crystal, symmetry, system, functional, result
Pd₅Tl₃, C2/c, (22-1) face, r²SCAN, surface energy 0.98 J/m2
Co₇AuAs₁₆O₄₈, P1, -, r2SCAN+U, largest atomic moment 2.67 μB; magnetisation 0.06 T; lead of parallel spins over the best other order -6 meV per magnetic atom
NbMn, Pm-3m, -, r²SCAN, volume 14.2 Å³/atom
TiSi₂O₆, C2/c, -, HSE06, calculated least direct gap 5.35 eV; density 3.17 g/cm³